Calculations on TlInAl2Po4 (P4/mcc) with PBEsol yield a computed band gap of 0.00 eV. Calculations on Pt2Ni3IrAl6 (Amm2, #38) with LDA (remark: doubtful: it includes the strain energy of another functional's geometry) yield a formation energy of -0.85 eV/atom. With SevenNet-0 (machine-learned potential), we obtain for CaCu2Sn2 (I4/mmm, #139) a volume of 21.7 Å³/atom. Calculations on CsYHgSe3 (Cmcm, #63) (uniaxial [010] strain of +1.5%, laterally clamped) with TASK (remark: doubtful) yield a hole mass (harmonic mean over directions) of 0.596 m_e. With PBEsol, we obtain for BaSr3SeTe3 (Amm2, #38) (biaxially strained by +2% in the (010) plane) a hole mass (harmonic mean over directions) of 0.376 m_e, an energy relative to the unstrained cell of 7.888 meV/atom and a mean in-plane stress, positive in tension of 1.682 GPa. Calculations on Pt2CoNi9 (P4/mmm, #123) with PBEsol yield a formation energy of -0.04 eV/atom. Calculations on Co4Ni (Immm, #71) (biaxially strained by -1% in the (100) plane) with EAM (force field) yield an energy relative to the unstrained cell of 2.429 meV/atom and a mean in-plane stress, positive in tension of -3.240 GPa. Calculations on SnGe2SeTe2 (Cm) (+1.5% uniaxial strain along [010], other dimensions held) with LDA yield an energy relative to the unstrained cell of 1.858 meV/atom and a uniaxial stress, positive in tension of 1.495 GPa. With HSE06+D3(BJ), we obtain for NbZr3Se5Te3 (P3m1, #156) (remark: doubtful: it includes the strain energy of another functional's geometry) a formation energy of -1.07 eV/atom. With SCAN+rVV10, we obtain for Ti2NbCu6 (P6/mmm, #191) a volume of 12.9 Å³/atom. Calculations on ScB3N4 (Cm, #8) with r2SCAN+rVV10 yield a hole mass (harmonic mean over directions) of 0.754 m_e. Calculations on TiRuAl3 (P3m1, #156) with PBEsol yield a density of states within about 0.2 eV of the Fermi level of 0.453 states/eV per atom.